## Ir3Co4 (P-1), (001) facet, film thickness 11.6 Å
DFT-r2SCAN results
magnetic moment: 1.35 Bohr magnetons per atom

## HoPO4 (I41/amd), (110) surface, 4.9 Å film
HISS results
magnetic moment: 0.67 Bohr magnetons per atom

## LuFe4Ge2 (P42/mnm), (100) facet, film thickness 10.5 Å
DFT-HSE06 results
magnetic moment: 1.49 Bohr magnetons per atom

## CoNi3Cu2 (P4mm), (110) surface, 3.5 Å film
DFT-PBEsol results
magnetic moment: 0.61 Bohr magnetons per atom

## FeAl (Imma)
r2SCAN+rVV10 results
magnetic moment: 1.09 Bohr magnetons per atom

## Rb2TiF5 (Immm), (100) surface, 10.0 Å film
DFT-HSE06 results
magnetic moment: 0.12 Bohr magnetons per atom

## VSn2S4Se2 (C2/m), freestanding sheet, 2 ML
BEEF-vdW results
magnetic moment: 0.11 Bohr magnetons per atom

## SrCoNi2 (R-3m), (11-20) facet, film thickness 6.0 Å
mBEEF results
magnetic moment: 0.76 Bohr magnetons per atom

## CaMnFeSi2 (I-4m2), (100) facet, film thickness 3.8 Å
DFT-PBEsol results
remark: doubtful
magnetic moment: 0.93 Bohr magnetons per atom

## SmCuO2 (R-3m), (11-20) surface, 3.6 Å film
PBEsol+SOC results
magnetic moment: 1.24 Bohr magnetons per atom

## Fe2NiAs (I4/mmm), (100) facet, film thickness 7.0 Å
DFT (LDA) results
magnetic moment: 1.48 Bohr magnetons per atom

## PdV2Te6 (C2/m), freestanding sheet, 2 ML
rVV10 results
magnetic moment: 0.29 Bohr magnetons per atom

## Mg2MnPd3 (P-3m1), (10-10) facet, film thickness 7.6 Å
DFT-r2SCAN results
remark: not the ground state
magnetic moment: 0.76 Bohr magnetons per atom

## HfU3N4 (Pm-3m)
HISS results
magnetic moment: 0.85 Bohr magnetons per atom

## Mn3Fe4 (C2/m)
HISS results
magnetic moment: 3.12 Bohr magnetons per atom

## Ta5Fe (P4/mmm), (110) surface, 4.5 Å film
DFT-HSE06 results
magnetic moment: 0.12 Bohr magnetons per atom